Simulation summary

Compound  System  Theory  Remark  Smallest-magnitude principal component of A(²⁷Al) [MHz]  Intermediate-magnitude principal component of A(²⁷Al) [MHz]  Largest-magnitude principal component of A(²⁷Al) [MHz]
aluminium nitride (AlN)  Zn–vacancy complex (Zn_{Al}–V_{N}), charge -1, spin 1/2, about Cs symmetry, nucleus: Al with 4 N at 1.87 to 1.90 Å, 5.9 Å from the atom with the most spin, mean of 2 alike  HSE  the isotropic part lacks core polarization  11.6  11.8  15.2